Formula, System, Method, Remark, Result
amorphous GaZnO_x (Ga/Zn = 2/1), "Zn atom (bonded to 5 O; to 4 O without the defect; 2.58 Å from the defect) at interstitial H (charge +1; as a hydroxyl; nearest metals Ga at 2.3 Å, Zn at 2.6 Å, Zn at 2.6 Å, Ga at 3.1 Å and Zn at 3.1 Å)", HSE06 on r2SCAN geometries, such values missed their lab check; a learned potential made the glass, quadrupole coupling C_Q of ⁶⁷Zn 20.2 MHz
amorphous InZnO_x (In/Zn = 1/2), "Zn atom (bonded to 5 O at 1.93 to 2.31 Å), defect-free, quenched sample 4", HSE06 on r2SCAN geometries, such values missed their lab check; a learned potential made the glass, quadrupole coupling C_Q of ⁶⁷Zn -17.5 MHz
"In-Ga-Zn oxide (amorphous, 5:1:3 metal atomic ratio)", "Zn atom (bonded to 5 O; to 4 O without the defect; 2.74 Å from the defect) at interstitial H (charge +1; as a hydroxyl; nearest metals In at 2.5 Å, In at 2.6 Å, Zn at 2.6 Å, In at 2.7 Å and Zn at 2.7 Å)", r2SCAN, such values missed their lab check; a learned potential made the glass, quadrupole coupling C_Q of ⁶⁷Zn 24.1 MHz; field-gradient asymmetry η 0.35
amorphous InZnO_x (In/Zn = 1/3), "Zn atom (bonded to 4 O; 3.19 Å from the defect) (the lower in coupling of 2 such) at interstitial H (charge -1; as a hydroxyl; nearest metals Zn at 2.4 Å, Zn at 2.7 Å, Zn at 2.7 Å, In at 2.8 Å and In at 2.9 Å)", r2SCAN, "such values missed their lab check; a learned potential made the glass; it may ionize in a larger cell; metals trap two of the electrons, and in HSE06 such forms are almost never as stable as charge +1; includes a lasting rearrangement of the glass", quadrupole coupling C_Q of ⁶⁷Zn 12.0 MHz; field-gradient asymmetry η 0.88
amorphous GaZnO_x (Ga/Zn = 1/2), "Zn atom (bonded to 4 O; 3.70 Å from the defect) at an O vacancy with one H 2.8 Å away (charge -1; as H on metal; the missing O was bonded to 3 Ga; the metals nearest to the vacant site are Ga at 1.5 Å, Ga at 1.6 Å, Ga at 2.5 Å, Zn at 3.3 Å and Zn at 3.7 Å)", HSE06 on r2SCAN geometries, "such values missed their lab check; a learned potential made the glass; metals trap two of the electrons, and in HSE06 such forms are almost never as stable as charge +1", quadrupole coupling C_Q of ⁶⁷Zn 12.6 MHz
amorphous InZnO_x (In/Zn = 1/5), "Zn atom (bonded to 4 O; 3.64 Å from the defect) at interstitial H (charge -1; as a hydroxyl; nearest metals Zn at 2.4 Å, Zn at 2.4 Å, Zn at 2.6 Å, Zn at 2.8 Å and In at 2.9 Å)", LAK on r2SCAN geometries, "such values missed their lab check; a learned potential made the glass; it may ionize in a larger cell; metals trap two of the electrons, and in HSE06 such forms are almost never as stable as charge +1", quadrupole coupling C_Q of ⁶⁷Zn -15.7 MHz
amorphous GaZnO_x (Ga/Zn = 1/5), "Zn atom (bonded to 4 O; 3.96 Å from the defect) (the lower in coupling of 2 such) at an O vacancy (charge +2; the missing O was bonded to 1 Ga and 3 Zn; nearest metals Zn at 2.3 Å, Zn at 2.4 Å, Zn at 2.5 Å, Ga at 3.1 Å and Zn at 3.4 Å)", LAK on r2SCAN geometries, such values missed their lab check; a learned potential made the glass; includes a lasting rearrangement of the glass, quadrupole coupling C_Q of ⁶⁷Zn 18.7 MHz
"In-Ga-Zn oxide (amorphous, 1:1:4 metal atomic ratio)", "Zn atom (bonded to 4 O; 2.35 Å from the defect) at interstitial H (charge -1; as a hydroxyl; nearest metals Zn at 2.3 Å, Zn at 2.5 Å, Zn at 2.5 Å, Zn at 2.6 Å and Ga at 2.9 Å)", HSE06 on r2SCAN geometries, "such values missed their lab check; a learned potential made the glass; it may ionize in a larger cell; metals trap two of the electrons, and in HSE06 such forms are almost never as stable as charge +1; includes a lasting rearrangement of the glass", quadrupole coupling C_Q of ⁶⁷Zn -27.4 MHz
amorphous GaZnO_x (Ga/Zn = 1/1), "Zn atom (bonded to 5 O; to 4 O without the defect; 2.84 Å from the defect) at interstitial H (charge -1; as a hydroxyl; nearest metals Ga at 2.5 Å, Zn at 2.6 Å, Zn at 2.8 Å, Zn at 2.8 Å and Ga at 3.1 Å)", HSE06 on r2SCAN geometries, "such values missed their lab check; a learned potential made the glass; metals trap two of the electrons; includes a lasting rearrangement of the glass; the sign means little, as η is near 1", quadrupole coupling C_Q of ⁶⁷Zn 22.7 MHz
amorphous phase of InGaZnO4 (3 K/ps quench), "Zn atom (bonded to 4 O; 3.72 Å from the defect) at an O vacancy holding one H (charge -1; as H on metal; the missing O was bonded to 1 In, 1 Ga and 1 Zn; nearest metals Ga at 1.6 Å, In at 1.9 Å, Zn at 1.9 Å, Ga at 3.2 Å and In at 3.5 Å)", LAK on r2SCAN geometries, "such values missed their lab check; a learned potential made the glass; metals trap two of the electrons, and in HSE06 such forms are almost never as stable as charge +1; includes a lasting rearrangement of the glass", quadrupole coupling C_Q of ⁶⁷Zn -34.4 MHz
"In-Ga-Zn oxide (amorphous, 10:1:1 metal atomic ratio)", "Zn atom (bonded to 4 O; 3.42 Å from the defect) at interstitial H (charge -1; as a hydroxyl; nearest metals Ga at 2.4 Å, In at 2.6 Å, In at 2.7 Å, In at 2.7 Å and In at 3.2 Å)", r2SCAN, "such values missed their lab check; a learned potential made the glass; metals trap two of the electrons, and in HSE06 such forms are almost never as stable as charge +1; includes a lasting rearrangement of the glass", quadrupole coupling C_Q of ⁶⁷Zn 39.3 MHz; field-gradient asymmetry η 0.10
amorphous In-Ga-Zn oxide (In:Ga:Zn = 1:2:1), "Zn atom (bonded to 4 O; 3.81 Å from the defect) at interstitial H (charge -1; as H on metal; nearest metals Zn at 1.7 Å, Ga at 1.9 Å, Zn at 2.4 Å, Ga at 2.5 Å and In at 3.4 Å)", r2SCAN, such values missed their lab check; a learned potential made the glass; usually not the lowest form at this charge, quadrupole coupling C_Q of ⁶⁷Zn 34.4 MHz; field-gradient asymmetry η 0.32
"In-Ga-Zn oxide (amorphous, 1:3:6 metal atomic ratio)", "Zn atom (bonded to 4 O at 1.96 to 2.02 Å), defect-free, quenched sample 6", HSE06 on r2SCAN geometries, such values missed their lab check; a learned potential made the glass, quadrupole coupling C_Q of ⁶⁷Zn 23.2 MHz
amorphous InZnO_x (In/Zn = 1/1), "Zn atom (bonded to 4 O; 3.39 Å from the defect) at an O vacancy (charge +2; the missing O was bonded to 1 In and 2 Zn; nearest metals Zn at 2.0 Å, Zn at 2.1 Å, In at 2.2 Å, Zn at 3.4 Å and Zn at 3.6 Å)", LAK on r2SCAN geometries, such values missed their lab check; a learned potential made the glass, quadrupole coupling C_Q of ⁶⁷Zn -27.5 MHz
amorphous In-Ga-Zn oxide (In:Ga:Zn = 1:4:1), "Zn atom (bonded to 4 O; 3.14 Å from the defect) at an O vacancy (charge 0; the missing O was bonded to 3 Ga; nearest metals Ga at 1.2 Å, Ga at 1.7 Å, Ga at 3.0 Å, Zn at 3.1 Å and Ga at 3.5 Å)", LAK on r2SCAN geometries, such values missed their lab check; a learned potential made the glass, quadrupole coupling C_Q of ⁶⁷Zn -33.4 MHz
"In-Ga-Zn oxide (amorphous, 2:1:3 metal atomic ratio)", "Zn atom (bonded to 4 O at 1.87 to 2.01 Å), defect-free, quenched sample 7", r2SCAN, "such values missed their lab check; a learned potential made the glass; the sign means little, as η is near 1", quadrupole coupling C_Q of ⁶⁷Zn 15.0 MHz; field-gradient asymmetry η 0.94